{"compound": "bare a-InGaZnO4", "system": "surface Zn atom (bonded to 3 O, and to Cl of the adsorbate; 1.7 Å below the adsorbate-free surface's top heavy atom) beside intact adsorbed MoO2Cl2, at a coverage of 0.86/nm²", "method": "PBEsol ΔSCF on r²SCAN+rVV10 geometries", "remark": "its lab check passed, but had no case like this; one small patch, and a learned potential made the glass; partly dissociated, with a bond stretched by over 18%; at best metastable, as a reacted form is lower", "EB(Zn 2p3/2) − EB(substrate Zn 2p3/2) [eV]": 0.60}